At the r2SCAN level, Y4NiZn3 [Im-3m] shows a hyperbolic bandwidth of 0.00 eV, a C* value in CIELAB colour space of 4, a L* of 74, a red–green coordinate a* of 0.00, a b* component in CIE L*a*b* color space of 4 and a smallest principal plasma frequency ħω_p of 3.58 eV.
At the r2SCAN level, Au2CdIn2 [P63/mmc] shows a hyperbolic bandwidth of 0.00 eV, a C* value in CIELAB colour space of 1, a L* of 91, a red–green coordinate a* of -1, a b* component in CIE L*a*b* color space of -1 and a smallest principal plasma frequency ħω_p of 7.03 eV.
At the r2SCAN level, NaLi5Sn2 [R3m] shows a hyperbolic bandwidth of 0.00 eV, a C* value in CIELAB colour space of 13, a L* of 67, a red–green coordinate a* of 2, a b* component in CIE L*a*b* color space of -13 and a smallest principal plasma frequency ħω_p of 4.07 eV.
According to r2SCAN, YRu2Ge2 [I4/mmm] has a hyperbolic bandwidth of 0.00 eV, a C* value in CIELAB colour space of 4, a L* of 72, a red–green coordinate a* of 1, a b* component in CIE L*a*b* color space of 4 and a smallest principal plasma frequency ħω_p of 3.77 eV.